| formula | system | method | remark | result |
|---|---|---|---|---|
| pair of neutral Ca and Cs atoms in vacuum | zero of energy at infinitely separated atoms, lowest electronic state obtained | scalar-relativistic LDA | not checked against measurements | pair interaction energy at an interatomic distance of 2 Å 7.014 eV; pair interaction energy at an interatomic distance of 2.2 Å 3.893 eV; pair interaction energy at an interatomic distance of 2.4 Å 2.274 eV; pair interaction energy at an interatomic distance of 2.6 Å 1.410 eV; pair interaction energy at an interatomic distance of 2.8 Å 0.899 eV; pair interaction energy at an interatomic distance of 3 Å 0.568 eV |
| pair of neutral As and Y atoms in vacuum | zero of energy at infinitely separated atoms, lowest electronic state obtained | scalar-relativistic Hartree-Fock | not checked against measurements | pair interaction energy at an interatomic distance of 1.3 Å 50.33 eV; pair interaction energy at an interatomic distance of 1.4 Å 34.41 eV; pair interaction energy at an interatomic distance of 1.5 Å 23.27 eV; pair interaction energy at an interatomic distance of 1.6 Å 15.61 eV; pair interaction energy at an interatomic distance of 1.8 Å 6.643 eV; pair interaction energy at an interatomic distance of 2 Å 2.218 eV |
| an isolated pair of neutral H and As atoms | lowest electronic state found, relative to the separate atoms | scalar-relativistic MP2 | not checked against measurements | pair interaction energy at an interatomic distance of 0.05 Å 6443.2 eV; pair interaction energy at an interatomic distance of 0.07 Å 4043.2 eV; pair interaction energy at an interatomic distance of 0.1 Å 2376.3 eV; pair interaction energy at an interatomic distance of 0.125 Å 1662.8 eV; pair interaction energy at an interatomic distance of 0.15 Å 1215.4 eV; pair interaction energy at an interatomic distance of 0.2 Å 699.5 eV |
| pair of neutral Se and Bi atoms in vacuum | zero of energy at infinitely separated atoms, lowest electronic state obtained | scalar-relativistic r2SCAN | not checked against measurements; lacks spin-orbit coupling, which matters here | pair interaction energy at an interatomic distance of 1.8 Å 5.684 eV; pair interaction energy at an interatomic distance of 2 Å -0.049 eV; pair interaction energy at an interatomic distance of 2.2 Å -2.341 eV |
| pair of neutral Xe and Tl atoms in vacuum | zero of energy at infinitely separated atoms, lowest electronic state obtained | scalar-relativistic Hartree-Fock | not checked against measurements; lacks spin-orbit coupling, which matters here | pair interaction energy at an interatomic distance of 1.2 Å 167.5 eV; pair interaction energy at an interatomic distance of 1.3 Å 113.1 eV; pair interaction energy at an interatomic distance of 1.4 Å 77.99 eV; pair interaction energy at an interatomic distance of 1.5 Å 54.69 eV; pair interaction energy at an interatomic distance of 1.6 Å 38.91 eV; pair interaction energy at an interatomic distance of 1.8 Å 20.35 eV |
| pair of neutral Li and Se atoms in vacuum | zero of energy at infinitely separated atoms, lowest electronic state obtained | scalar-relativistic PBE0 | not checked against measurements | pair interaction energy at an interatomic distance of 0.8 Å 52.75 eV; pair interaction energy at an interatomic distance of 0.9 Å 34.44 eV; pair interaction energy at an interatomic distance of 1 Å 23.22 eV; pair interaction energy at an interatomic distance of 1.1 Å 15.66 eV; pair interaction energy at an interatomic distance of 1.2 Å 10.26 eV; pair interaction energy at an interatomic distance of 1.3 Å 6.347 eV |
| an isolated pair of neutral Kr and Cs atoms | lowest electronic state found, relative to the separate atoms | scalar-relativistic LDA | not checked against measurements | pair interaction energy at an interatomic distance of 0.7 Å 979.1 eV; pair interaction energy at an interatomic distance of 0.8 Å 597.9 eV; pair interaction energy at an interatomic distance of 0.9 Å 383.5 eV; pair interaction energy at an interatomic distance of 1 Å 258.1 eV; pair interaction energy at an interatomic distance of 1.1 Å 179.5 eV; pair interaction energy at an interatomic distance of 1.2 Å 126.8 eV |
| an isolated pair of neutral Rb and Mo atoms | lowest electronic state found, relative to the separate atoms | scalar-relativistic ωB97M-V | not checked against measurements; the basis may hold a barely bound electron too tightly | pair interaction energy at an interatomic distance of 0.35 Å 6435.3 eV |
| pair of neutral Rh and Tl atoms in vacuum | zero of energy at infinitely separated atoms, lowest electronic state obtained | scalar-relativistic r2SCAN | not checked against measurements; lacks spin-orbit coupling, which matters here | pair interaction energy at an interatomic distance of 1.1 Å 192.2 eV; pair interaction energy at an interatomic distance of 1.2 Å 125.3 eV; pair interaction energy at an interatomic distance of 1.3 Å 81.79 eV; pair interaction energy at an interatomic distance of 1.4 Å 52.85 eV; pair interaction energy at an interatomic distance of 1.5 Å 33.68 eV; pair interaction energy at an interatomic distance of 1.6 Å 20.97 eV |
| pair of neutral He and F atoms in vacuum | zero of energy at infinitely separated atoms, lowest electronic state obtained | scalar-relativistic r2SCAN | not checked against measurements | pair interaction energy at an interatomic distance of 0.05 Å 3830.4 eV; pair interaction energy at an interatomic distance of 0.07 Å 2469.2 eV; pair interaction energy at an interatomic distance of 0.1 Å 1501.7 eV; pair interaction energy at an interatomic distance of 0.125 Å 1073.4 eV; pair interaction energy at an interatomic distance of 0.15 Å 798.6 eV; pair interaction energy at an interatomic distance of 0.2 Å 473.2 eV |
| pair of neutral Cd and Pt atoms in vacuum | zero of energy at infinitely separated atoms, lowest electronic state obtained | scalar-relativistic CCSD(T) | not checked against measurements; lacks spin-orbit coupling, which matters here | pair interaction energy at an interatomic distance of 1.1 Å 191.0 eV; pair interaction energy at an interatomic distance of 1.2 Å 123.8 eV; pair interaction energy at an interatomic distance of 1.3 Å 80.40 eV; pair interaction energy at an interatomic distance of 1.4 Å 52.04 eV; pair interaction energy at an interatomic distance of 1.5 Å 33.29 eV; pair interaction energy at an interatomic distance of 1.6 Å 20.84 eV |
| an isolated pair of neutral Ta and Au atoms | lowest electronic state found, relative to the separate atoms | scalar-relativistic ωB97M-V | not checked against measurements | pair interaction energy at an interatomic distance of 0.45 Å 7606.0 eV; pair interaction energy at an interatomic distance of 0.5 Å 5343.9 eV; pair interaction energy at an interatomic distance of 0.6 Å 2708.2 eV; pair interaction energy at an interatomic distance of 0.7 Å 1486.0 eV; pair interaction energy at an interatomic distance of 0.8 Å 851.6 eV; pair interaction energy at an interatomic distance of 0.9 Å 503.3 eV |